DFT results

Task: estimate the r2SCAN result for the Mg_Ti defect in anatase titanium dioxide (charge -2) (remark: such values missed their lab check, which had only other elements).
Answer: initial-state chemical shift of the Ti 2p binding energy with respect to the defect-free host, averaged over 4 atoms located 3.0 Å from the center of the defect -0.35 eV and initial-state chemical shift of the Ti 2p binding energy with respect to the defect-free host, averaged over 4 atoms located 3.7 Å from the center of the defect -0.32 eV